Task: estimate the r2SCAN result for the Ni_Au defect (site 3 of 3) in GaZn₃Au₄Ca₂ [C222, no. 21] (substitution level 1/12).
Answer: density of states N(E) averaged over approximately E_F ± 0.4 eV 0.403 states/eV per atom

Task: estimate the PBEsol result for the neutral Bi_Hf defect (site 1 of 2) in Hf₄SnC₂Bi [P6̄m2, no. 187] (32-atom simulation cell).
Answer: density of states N(E) averaged over approximately E_F ± 0.4 eV 0.396 states/eV per atom

Q: What does r2SCAN give for the neutral V_O defect (5-fold site) in RuCa₆O₈ [I4/mmm, no. 139] (30-atom simulation cell) (remark: doubtful: the average over energy may be far from the value at the Fermi level itself, and can even change the other way)?
A: The density of states N(E) averaged over approximately E_F ± 0.4 eV is 0.117 states/eV per atom and the spin polarization near the Fermi level is -98.42 %.

Q: What does PBEsol give for the neutral V_Au defect in Ga₅AuLa [P4/mmm, no. 123] (28-atom simulation cell)?
A: The density of states N(E) averaged over approximately E_F ± 0.4 eV is 0.435 states/eV per atom.

Q: What does r2SCAN+rVV10+SOC give for Zn₄YCa [Immm, no. 71]?
A: The density of states N(E) averaged over approximately E_F ± 0.4 eV is 0.560 states/eV per atom.

Task: estimate the r2SCAN result for the neutral V_Sb defect (5-fold site) in InIr₄Sr₂Sb₃ [P4̄m2, no. 115] (40-atom simulation cell).
Answer: density of states N(E) averaged over approximately E_F ± 0.4 eV 0.514 states/eV per atom

Q: What does HSEsol give for the Au_Ni defect (site 2 of 3) in BiIn₂Ni₈ [P4/mmm, no. 123] (substitution level 1/32)?
A: The density of states N(E) averaged over approximately E_F ± 0.4 eV is 0.515 states/eV per atom.

Q: What does r2SCAN give for the In_Pd defect in Pd₄Pt₂B [Fddd, no. 70] (substitution level 1/16)?
A: The density of states N(E) averaged over approximately E_F ± 0.4 eV is 0.684 states/eV per atom.